Simulation summary

Q: What does DFT-r2SCAN give for a dilute Li solute in trigonal TiZr2C3 [P-3m1]?
A: The enthalpy of dissolution per Li atom is 1.18 eV, the solution energy of Li at the solubility limit is 1.18 eV and the relaxation volume of the Li solute is 8.0 Å3.

Task: estimate the r2SCAN+rVV10 result for tetragonal NiTlS [I4_1/a] (remark: the magnetic order is undecided).
Answer: largest site-resolved magnetic moment 0.77 μB, saturation magnetization 0.19 T, spin polarization ratio at the Fermi energy (absolute value) 3 % and min(E_non-FM) − E_FM 1 meV per magnetic atom

Q: What does r2SCAN, of the electrons alone, at long wavelengths give for monoclinic Ga4La2Ba6O15 [Cc]?
A: The optical anisotropy Δn is 0.010 and the refractive index (RI) is 1.986.

Q: What does DFT-r2SCAN give for trigonal Sr3Ga3Ge2TaO14 [P321]?
A: The G-modulus is 47 GPa and the Young's modulus E is 123 GPa.